[r²SCAN on r²SCAN+rVV10 geometries] F/AlN(0001) at θ = 0.75 F per surface Al, surface F atom (bonded to Al; 0.1 Å below the adsorbate-free surface's top heavy atom; one of 6 alike) beside intact adsorbed SiMe3(NMe2), θ = 1.00 nm⁻² (remark: the slab has an unscreened polarization field; a bond of the surface opens): Bader effective charge of fluorine in the ground state = -0.85 e, Bader charge of F with the core hole (hole charge included) = -0.01 e, range of initial-state F 1s core-level shifts among like atoms (max − min) = 0.62 eV